Simulation summary

## AgCdGaTe3 (C222_1), elements: metals
r²SCAN+rVV10 results
formation energy of the most stable exchange antisite pair: 0.19 eV

## W2Si (Fddd), (133) surface
DFT (PBEsol) results
surface energy γ: 2.82 J m-2

## Mg2IrAl (0001) (P6_3/mmc)
BEEF-vdW, on RPBE's structures results
energy of adsorption Ead of carbon at the BEEF-vdW level: 3.03 eV
CH3 adsorption energy (BEEF-vdW): 0.86 eV
difference in adsorption energies (C minus CH3) at the BEEF-vdW level: 2.16 eV

## kagome FeSn (P6/mmm)
DFT (r2SCAN) results
mean formation energy of a set of vacancies: 1.11 eV

## ilmenite-type MgSnO3 (R-3)
DFT (r2SCAN) results
ΔHf: -2.31 eV per atom

## Bi4Sb3S (Pm)
r²SCAN+rVV10 results
ΔHf: -0.01 eV per atom

## MgCdSe2 (Pmn2_1)
r²SCAN+rVV10 results
density: 4.50 g/cm^3
energy relative to competing phases: 14 meV/atom
cohesive energy (E_coh): 3.22 eV per atom

## Ti3Zn3N (111) (Fd-3m)
DFT (r2SCAN) results
Ead of H using r²SCAN: -1.533 eV

## ZnNi7Ge12O32 (Cm)
r²SCAN+U results
remark: the magnetic order is undecided
magnetic moment: 0.04 μB per atom

## Hf5RhSb2 (I4/mcm)
DFT (LDA) results
ΔHf: -0.59 eV per atom

## Na6CoF8 (Fm-3m), (210) surface
DFT (r2SCAN) results
surface energy γ: 0.61 J m-2

## AgBiO2 (P2_1/m)
the study of doping limits (r²SCAN+rVV10, against HSE06's band edges) results
n-type pinning energy below the CBM: 0.65 eV